Computed values

Crystal  Symmetry  Case  Theory  Result
ordered YIr2Ge1.5Si0.5  P-4m2  Va(Ir)[0] (site 3 of 3), simulation box of 30 atoms  HSE  electronic DOS in a window of about ±0.4 eV centered on the Fermi energy 0.327 states/eV per atom
(001)-oriented ZnGeO3 surface  Pnma  7.5 Å thick film  HSE  average nearest-neighbor distance 1.890 Å; distance between the top and bottom atomic planes of the slab 6.665 Å; minimum interatomic distance 1.768 Å